amorphous form of InGaZnO4, Zn atom (neighbours O at 1.97, 2.05 and 2.18 Å; H at 1.72 and 1.77 Å; nearest metal Zn at 2.69 Å; 1.7 Å from the defect) at an O vacancy holding two H (charge 0; as two H on metals; the missing O was bonded to 1 Ga and 3 Zn; nearest metals Zn at 1.7 Å, Zn at 1.9 Å, Zn at 2.5 Å, Ga at 3.1 Å and In at 3.4 Å)
functional: LAK ΔSCF on r²SCAN geometries
remark: not checked against measurements; a learned potential made the glass
ΔEB(Zn 2p) with respect to the pristine-film Zn average: 0.08 eV